Simulation summary

HSE06 gives Na<sub>2</sub>CoU<sub>2</sub>(C<sub>2</sub>O<sub>4</sub>)<sub>6</sub>·4H<sub>2</sub>O [P-1] a computed band-gap energy of 3.25 eV.
r2SCAN gives In<sub>3</sub>Sn<sub>2</sub>Bi [P2<sub>1</sub>/m] an EFG V<sub>zz</sub> (Bi) of -37.0 ×10²¹ V/m², a quadrupole asymmetry parameter for bismuth of 0.17, an absolute value of eQV_zz/h at the bismuth nucleus of 378 MHz and a highest NQR transition frequency for Bi of 62.9 MHz.
r2SCAN+rVV10 predicts that C<sub>6</sub>H<sub>20</sub>I<sub>4</sub>N<sub>2</sub>O<sub>2</sub>Pb [P2<sub>1</sub>/c] has a m*<sub>e</sub> (∥ layers) of 0.23 m_0, an n-type DOS effective mass of 1.5 m_0, a N<sub>C</sub> (300 K) of 4.7e+19 cm⁻³, an energy separation to the next conduction band of 0.00 eV, a valence-band hole effective mass of 0.53 m_0 and an in-plane hole effective mass of 0.46 m_0.
r2SCAN gives CuSeO<sub>4</sub> [C2/c] an elastic stiffness C44 of 13.0 GPa, an elastic stiffness C55 of 41.7 GPa, an elastic stiffness C66 of 28.0 GPa, an elastic stiffness C15 of -10.3 GPa, an elastic stiffness C25 of 11.1 GPa and an elastic stiffness C35 of -16.6 GPa.
r2SCAN predicts that RbGdO<sub>2</sub> [R-3m] has an electron effective mass m* of 0.65 m_0.
r2SCAN+rVV10 predicts that Sr<sub>6</sub>Sb<sub>2</sub>AsP [P2<sub>1</sub>/c] has an elastic stiffness C11 of 50.5 GPa, an elastic stiffness C12 of 28.4 GPa, an elastic stiffness C13 of 21.5 GPa, an elastic stiffness C22 of 67.4 GPa, an elastic stiffness C23 of 22.6 GPa and an elastic stiffness C33 of 53.0 GPa.
r2SCAN predicts that HfRhSn [F-43m] has a C<sub>abs</sub>/V of a small sphere in water (400–700 nm) of 5.5 μm²/μm³ and a C<sub>abs</sub>/V of a small sphere in water (700–1350 nm) of 9.6 μm²/μm³.
r2SCAN+rVV10 gives KAc<sub>2</sub>I<sub>7</sub> [Cmmm] a n(K 3p) per atom summed over filled states of 6.0, an occupied K 3p band centre relative to the VBM of -14.34 eV, a n(Ac 6d) per atom summed over filled states of 1.8, a n(Ac 5f) per atom summed over filled states of 0.5, an occupied Ac 5f band centre relative to the VBM of -2.30 eV and a n(I 5p) per atom summed over filled states of 5.3.
r2SCAN+U gives CoMnRuO<sub>6</sub> [P4<sub>2</sub>nm] a saturation magnetic polarisation J<sub>s</sub> of 0.27 T and a spin polarization at E<sub>F</sub> of -61 %.
r2SCAN gives SnCuYS3 [Pnma] a shortest Cu–S distance of 2.28 Å, a shortest Y–S distance of 2.68 Å and a shortest Sn–S distance of 2.72 Å.
r2SCAN predicts that Sc3Ru [Cmcm] has a shortest Sc–Ru distance of 2.61 Å.
HSE06 gives CdNi<sub>4</sub>O<sub>8</sub> [R-3m] a computed min. direct gap of 1.39 eV.
r2SCAN gives Zr<sub>3</sub>Fe<sub>2</sub>Co [P4/mmm] a reflectivity at 450 nm of 49 %, a reflectivity at 550 nm of 52 %, a reflectivity at 633 nm of 53 % and a reflectivity at 650 nm of 52 %.
r2SCAN predicts that CeCdSn2 [P4/mmm] has a density of states at the Fermi level of 0.65 per eV per atom.
r2SCAN predicts that Hf2ZrTaCo8 [R3m] has an atomic volume of 13.5 Å^3/atom.
r2SCAN+U gives HgIn<sub>2</sub>NpCl<sub>6</sub> [R3] an energy above the convex hull of 152 meV atom⁻¹ and a D<sub>calc</sub> of 3.95 g cm⁻³.